1. InGa3AsPSb2 (Cm), (010) surface, 6.3 Å film: r2SCAN (remark: doubtful: it includes the strain energy of another functional's geometry) surface energy γ 0.6 J/m^2
2. wurtzite BP (P63mc), (10-10) surface, 5.5 Å film: PET-OMAD-S (machine-learned potential) surface energy γ 1.7 J/m^2
3. CoAl3 (P4/mmm), (110) surface, 7.8 Å film: PBEsol surface energy γ 1.8 J/m^2
4. MgZnO$_2$ (P-6m2, #187), (11-20) surface, 7.0 Å film: LDA (remark: doubtful: it includes the strain energy of another functional's geometry) surface energy γ 1.5 J/m^2
5. WAs (I4$_1$md, #109), (110) surface, 5.9 Å film: PBEsol (remark: doubtful: it includes the strain energy of another functional's geometry) surface energy γ 1.5 J/m^2
6. MgZn$_3$O$_4$ (P3m1, #156), (11-20) surface, 8.1 Å film: vdW-DF-C09 (remark: doubtful: it includes the strain energy of another functional's geometry) surface energy γ 1.5 J/m^2
7. L10 CoPt (P4/mmm), (110) surface, 7.5 Å film: PBE (remark: doubtful: it includes the strain energy of another functional's geometry) surface energy γ 2.3 J/m^2
8. MgZnSe$_2$ (R3m, #160), (11-20) surface, 6.2 Å film: PBE surface energy γ 0.4 J/m^2